DFT results

Task: estimate the rev-vdW-DF2 result for COOH* → CO* + OH* on HfSi(210) (Si-term., b < c < a).
Answer: d_TS(C-O), breaking bond 1.66 Å, magnitude of the imaginary frequency at the transition state in the rigid-slab approximation 295 cm⁻¹, transition-state net Bader charge of the adsorbate -1.04 e and ZPE difference between transition state and initial state -0.06 eV